First-principles data

1. Ce4C2Cl5 (No. 71): r²SCAN+rVV10 V/N 23.5 Å3/atom
2. Cu2MnI4 (I-42m): r²SCAN+U+rVV10 enthalpy of formation -0.43 eV atom⁻¹
3. BeMn2O4 (No. 62): r²SCAN+U crystallographic density Dx 4.33 g/cc, energy above the convex hull of competing phases 72 meV/atom
4. NaLiMnO2 (No. 156): HSE calculated smallest direct gap 2.94 eV
5. CrVI3Cl (No. 15): r²SCAN+U+rVV10 enthalpy of formation -0.80 eV atom⁻¹
6. CrTiO3 (No. 2): r²SCAN+U+rVV10 enthalpy of formation -2.76 eV atom⁻¹
7. Zr2Br3Cl3 (No. 189): r²SCAN+rVV10 crystallographic density Dx 3.80 g/cc, energy above the convex hull of competing phases 1 meV/atom
8. Th4Pa3Ru3 (No. 186): r²SCAN magnetic moment 0.00 Bohr magnetons per atom
9. Mn3Co4Sn (No. 123): GGA-PBE crystallographic density Dx 8.61 g/cc, energy above the convex hull of competing phases 18 meV/atom, E_coh per atom 4.40 eV atom⁻¹, density of states at the Fermi level 0.71 per eV per atom
10. Nb3Mo2Re3 (No. 155): r²SCAN V/N 16.3 Å3/atom
11. VMnB4 (No. 183): r²SCAN (remark: the magnetic order is undecided) magnetic moment 0.13 Bohr magnetons per atom
12. GdPtPb (No. 189): r²SCAN enthalpy of formation -0.93 eV atom⁻¹